Simulation summary

Formula & Symmetry & System & Functional & Remark & Result & expt. \\
\hline
amorphous InGaZnO4 (cooled at 270 K/ps) & - & Ga atom (bonded to 4 O; 3.44 Å from the defect) at interstitial H (charge +1; as a hydroxyl; nearest metals Ga at 2.3 Å, Zn at 2.5 Å, Zn at 2.6 Å, Ga at 2.6 Å and Zn at 2.8 Å) & HSE06 on r2SCAN geometries & such values missed their lab check; a learned potential made the glass; includes a lasting rearrangement of the glass & gallium-71 quadrupolar coupling C_Q 10.8 MHz & - \\
neutral H atom interacting with a neutral F atom in vacuum & - & state: lowest found, energy reference: free atoms & scalar-relativistic PBE0 & not checked against measurements & interaction energy at a separation of 0.25 Å 150.3 eV; interaction energy at a separation of 0.3 Å 95.16 eV; interaction energy at a separation of 0.35 Å 60.37 eV; interaction energy at a separation of 0.4 Å 37.82 eV; interaction energy at a separation of 0.45 Å 22.91 eV; interaction energy at a separation of 0.5 Å 12.93 eV & - \\
baddeleyite (zirconia) & - & oxygen divacancy (VO–VO), charge -1, spin 1/2, on the O site with 4 Zr at a mean 2.21 Å and the O site with 4 Zr at a mean 2.21 Å, about Ci symmetry, nucleus: O with 3 Zr at 2.05 to 2.15 Å, 3.69 Å from the atom with the most spin, mean of 2 alike & PBEsol on HSE06 geometries & - & isotropic hyperfine interaction with the oxygen-17 nucleus -2.08 MHz; ¹⁷O anisotropic HFCC A$_{aniso}$ (A∥ = A$_{iso}$ + 2A_aniso) -0.35 MHz; ¹⁷O quadrupole coupling constant -0.36 MHz; net spin within the atom's Voronoi cell 0.013 electrons & - \\
Zr (zirconium) & P6$_{3}$/mmc, hexagonal & 1/3[1-100](0001) slip & PBEsol on r2SCAN geometries & not checked against measurements & unstable stacking fault energy γ$_{usf}$ with relaxation only normal to the slip plane 254 mJ/m²; generalized stacking fault energy (GSFE) at the end of the slip path, relaxed only normal to the fault plane 206 mJ/m² & - \\
amorphous HfO2 & - & reaction Hf-O + H2 → Hf-H + H-O of one molecule with one Hf-O bond, at one 2.2 Å bond picked as typical, with the attacked Hf bonded to 8 O, and the leaving O to 3 Hf at angles of 103° and 144° to the bond & r2SCAN+rVV10 & a learned potential made the glass; other bonds change too; rough, as the saddle's unstable mode wasn't resolved; the attacked bond doesn't fully break; a higher saddle may lie on the way & ZPE correction to the TS energy (relative to the gas-phase molecule and the empty glass) 0.18 eV & - \\
In$_{2}$RuLi & Fm-3m, cubic & after r2SCAN structural relaxation & DFT-HSE06 & - & average Fermi velocity 8.61 ×10⁵ m/s & - \\
bare (110) face of RuAl & - & surface Al atom (bonded to 6 Ru and 3 Al, and to 2 C of the adsorbate; 0.3 Å below the adsorbate-free surface's top heavy atom) beside reacted HfCp(NMe2)3 (split into C11H22HfN3 (on Al and Ru) and H (on Ru)), at a coverage of 1.00/nm² & r2SCAN on r2SCAN+rVV10 geometries & other products may be lower & ground-state q$_{Bader}$(Al) 2.07 e; final-state partial charge on Al from Bader analysis, including the charge of the core hole 0.86 e & - \\
wurtzite GaN & P63mc & O on N's site next to P on N's site, charge +1, atom: Ga with 2 N at 1.91 Å, 1 O at 2.02 Å and 1 P at 2.20 Å, 2.0 Å from the defect & PBEsol ΔSCF on r2SCAN geometries & such values missed their lab check, which had only other elements & binding-energy shift of the Ga 2p photoemission peak from its position in the defect-free material 0.72 eV & - \\
bare (001) surface of C54-TiSi$_{2}$ & - & Ga atom (in C2H6Ga; bonded to 2 C, and to 2 Si and 2 Ti of the surface) of reacted GaMe3 (split into C2H6Ga (on Si and Ti) and CH3 (on Si and Ti)), at a coverage of 0.64/nm² & r2SCAN ΔSCF on r2SCAN+rVV10 geometries & not checked against measurements; the thin slab distorts; the surface is metastable, as it has a lower form; other products may be lower & core-level Ga 2p3/2 binding-energy shift (relative to Ga bonded to 3 C in gaseous GaMe3, after adding the adsorbate-free surface's work function) -2.70 eV; initial-state part of the Ga 2p3/2 shift (relative to Ga bonded to 3 C in gaseous GaMe3, after adding the adsorbate-free surface's work function) 0.65 eV; final-state (screening) part of the Ga 2p3/2 shift (relative to Ga bonded to 3 C in gaseous GaMe3, after adding the adsorbate-free surface's work function) -3.35 eV & - \\
O/β-antimonene (adatom on a free-standing monolayer) & - & - & DFT-HSE06 & depends on the cell's size; not checked against measurements & formation energy for charge state q = 0, with O$_{2}$ gas as the source -1.20 eV & - \\
F atom elimination from MoF$_{5}$(OH) upon gas-phase electron capture to leave the MoF$_{4}$(OH)⁻ anion & - & - & CCSD(T)//ωB97X-D3(BJ) & not checked against measurements; some of this molecule's thresholds have a large triples correction & thermochemical threshold at 0 K 0.47 eV & - \\
polar orthorhombic (Pca21) Hf$_{0.5}$Zr$_{0.5}$O$_{2}$ with La on 6.25% of the cation sites and compensating vacancies on 1.56% of the O sites & - & (111) film, ε$_{xx}$ = ε$_{yy}$ = -2%, single SQS cell (Hf$_{15}$Zr$_{15}$La$_{2}$O$_{63}$), lowest unconstrained switching pathway found, 32 f.u. switched & HSE06 on r2SCAN+rVV10 geometries & not checked against measurements & ΔE$_{sw}$ (switching barrier) 54.5 meV per formula unit & - \\
wz-Al$_{0.83}$Sc$_{0.17}$N with a cation-site Lu concentration of 2.08% & - & cell and ions relaxed to zero stress, single Al$_{39}$Sc$_{8}$LuN$_{48}$ SQS cell & DFT-HSE06 & not checked against measurements & a-axis lattice parameter 3.192 angstrom; cell parameter c 5.015 angstrom & - \\
gaseous SiMe(vinyl) & - & name: methyl(vinyl)silicon & ωB97M-V//ωB97X-D3(BJ) & not checked against measurements & vertical ionisation energy (VIE) 8.17 eV; adiabatic ionisation potential (AIP) 7.72 eV; EA (vertical) 0.43 eV; AEA 0.63 eV; VDE of the anion 0.75 eV & - \\
gas-phase reaction Zr(NMe2)2(OiPr)2 → Zr(NMe2)2(OiPr) + OiPr & - & - & ωB97M(2)//PBE0-D3(BJ) & not checked against measurements & bond dissociation enthalpy at 298 K 489.2 kJ mol⁻¹ & - \\
beta-Si3N4 & P63/m & Pt on Si's site, net spin 1 μB at charge -3 and 0 μB at charge -4 & r2SCAN + one-dimensional multiphonon theory with HSE06 coupling & an unsure charge correction; the repulsion is overstated; depends on where the coupling is taken; such values missed their lab check badly, and real capture can be far faster & electron-capture cross section of the -3 charge state at room temperature, direct multiphonon process 8.6e-23 cm² & - \\
bare tungsten(110) & - & reaction Hf(MeCp)2Me2 → HfC13H15* + H* + H* + CH3* (in which further bonds part too; Hf(MeCp)2Me2 = dimethylbis(methylcyclopentadienyl)hafnium), 1.13 nm² surface unit cell, gas-phase pressure of 10 Pa & transition-state theory on rev-vdW-DF2//r2SCAN+rVV10 & this method missed its lab check on sticking probabilities; a higher saddle may lie on the way; crowded by its periodic images; other bonds change too; the adsorbed molecule has a nearly broken bond; with estimated vibrations & E$_{a}$(from adsorbed state, 250 °C) in the Arrhenius rate law 0.10 eV; log10 of the first-order rate constant for reaction of the adsorbed species, in s⁻¹, at 250 °C 12.4 & - \\
MoBr$_{3}$* on tetragonal MoSi$_{2}$(110) (Mo/Si termination) & - & - & detailed balance with unit sticking on optB88-vdW//rev-vdW-DF2 & the same calculation in rev-vdW-DF2 missed its lab check on binding energies & log10(k$_{d}$/s⁻¹) for desorption at 200 °C -34.7; log10(k$_{d}$/s⁻¹) for desorption at 300 °C -25.5; log10(k$_{d}$/s⁻¹) for desorption at 400 °C -19.0 & - \\
AbA/CaC/AbA-stacked 3-layer MoS$_{2}$ & - & stacking listed bottom to top, anions in uppercase, under an out-of-plane electric field D/ε0, positive pointing up, fixed atomic positions, step = top minus bottom vacuum potential, excluding the drop of the applied field itself & r2SCAN+rVV10 & not checked against measurements & potential step at an applied field of -2 V/nm -3079.4 mV; potential step at an applied field of -1 V/nm -1539.6 mV; potential step at an applied field of -0.4 V/nm -615.9 mV; potential step at an applied field of 0 V/nm 0.0 mV; potential step at an applied field of 0.4 V/nm 615.8 mV; potential step at an applied field of 1 V/nm 1539.6 mV & - \\
zinc-blende aluminum arsenide & F-43m, cubic & C-on-As substitution (CAs), charge -1, atom: As with 4 Al at 2.45 to 2.53 Å, 3.9 Å from the defect & DFT-r2SCAN & - & As Bader charge q (ground state) -1.98 e; change in As Bader charge relative to the perfect crystal 0.01 e & - \\
dissociative electron attachment to gas-phase Si(NCO)$_{2}$ forming NCO⁻ and Si(NCO) & - & - & PBE0-D3(BJ)//ωB97X-D3(BJ) & not checked against measurements & thermochemical threshold at 0 K 1.25 eV & - \\
the gas-phase reaction Hf(CH3O)(MeCp)2(CH3) + SiH3NHSiH3 → Hf(N(SiH3)2)(CH3O)(MeCp)2 + CH4 & - & second reactant: a molecular model of an imide bridge; surface modeled: silicon nitride & PW6B95-D3(BJ)//ωB97X-D3(BJ) & not checked against measurements & enthalpy of activation at 298 K (singlet pathway, from separated reactants) 68.2 kJ mol⁻¹ & - \\
wurtzite BeO with Mg on 25% of the cation sites & - & stress-free, one quasi-random Be36Mg12O48 cell, single domain & r2SCAN+rVV10 & - & clamped-ion piezoelectric stress constant e33 -0.41 C/m²; e33^int 1.74 C/m²; clamped-ion elastic stiffness constant c33 423 GPa & - \\
ZrO$_{2}$:Ga (12.5 cat%) in the monoclinic P21/c phase with compensating V_O on 3.12% of sites & - & cell and ions relaxed to zero stress, single Zr$_{28}$Ga$_{4}$O$_{62}$ SQS cell & HSE06 on r2SCAN+rVV10 geometries & not checked against measurements; the polar phase is strongly distorted & relative energy (polar Pca2_1 phase = 0) -22.5 meV per formula unit & - \\
gaseous Ir(MeCp)(chd) & - & name: (1,3-cyclohexadiene)(methylcyclopentadienyl)iridium & binary-encounter-Bethe (BEB) theory on Hartree-Fock orbitals with an ωB97M-V threshold & not checked against measurements; Hartree-Fock's electronic state may differ from DFT's & maximum total electron-impact ionization cross section 33.6 Å²; E(σ$_{max}$) for electron-impact ionization 74 eV & - \\
gas-phase protolysis Ru(C2H5)Cp(CO)2 + HI → RuCpI(CO)2 + C2H6 & - & - & ωB97X-D3(BJ) & - & singlet TS entropy relative to isolated reactants (T = 298 K, p = 1 bar) -150.7 J/(mol K); ZPE(TS) − ΣZPE(isolated reactants) for the singlet path -0.4 kJ mol⁻¹ & - \\
F/α-cristobalite SiO$_{2}$(101) at a coverage of 4.9 nm⁻² & - & etch step (*O)3SiF + ClF3(g) → (*O)2SiF2 + *OClF2 (ClF3 breaking the Si-O back bond), 1.63 nm² surface cell & transition-state theory on RPBE//r2SCAN+rVV10 & r2SCAN+rVV10 missed its lab check on barriers; a lower path may exist & log10 of the elementary-step rate per free surface site in s⁻¹ from the gas at p = 1 Torr and T = 25 °C -20.3; log10 of the elementary-step rate per free surface site in s⁻¹ from the gas at p = 1 Torr and T = 250 °C -11.3; log10 of the elementary-step rate per free surface site in s⁻¹ from the gas at p = 1 Torr and T = 600 °C -6.4 & - \\
amorphous TiO2 with 4.1 OH per nm², carrying the product of Ru(dmbd)(CO)3 → Ru(dmbd)(CO)2* + CO & - & reaction Ru(dmbd)(CO)2* + H2 → RuH(CO)2(dmbd·H)* (and then RuC8H12O2 leaves to the gas), 1.46 nm² cell, gas at 10 Pa & transition-state theory on optB88-vdW//r2SCAN+rVV10 & not checked against measurements; a lower path may exist; one patch of a glass that a learned potential made; the saddle may be that of another motion & log10 of the first-order rate constant for reaction of the adsorbed species, in s⁻¹, at 250 °C 6.7 & - \\
bare (110) face of NiAl & - & surface Al atom (bonded to 6 Ni and 2 Al, and to N of the adsorbate; 0.2 Å above the adsorbate-free surface's top heavy atom) beside intact adsorbed MeNH2, at a coverage of 1.08/nm² & PBEsol ΔSCF on r2SCAN+rVV10 geometries & its lab check passed, but had no case like this & XPS chemical shift of Al 2p3/2 from the substrate component 0.31 eV & - \\
C40 tantalum disilicide & - & - & r2SCAN+rVV10//rev-vdW-DF2 & - & formation energy from the elements -0.48 eV atom⁻¹ & formation enthalpy -119.2 kJ/mol (298 K) \\
gaseous AlCl(PH3) & - & name: chloro(phosphine)aluminium & binary-encounter-Bethe (BEB) theory on Hartree-Fock orbitals with an ωB97M-V threshold & not checked against measurements & total electron impact ionisation cross-section at 70 eV 11.6 Å²; total electron impact ionisation cross-section at 100 eV 10.7 Å²; total electron impact ionisation cross-section at 200 eV 7.81 Å²; total electron impact ionisation cross-section at 500 eV 4.31 Å²; total electron impact ionisation cross-section at 1000 eV 2.54 Å² & - \\
the reaction Ru(Me-amd)(CO)2* → Ru(Me-amd)(CO)* + CO* on Ru(10-15) & - & Me-amd: N,N'-dimethylacetamidinate & rev-vdW-DF2 & this method puts whole depositions too far uphill & reaction energy at infinite separation of the adsorbed species -0.17 eV & - \\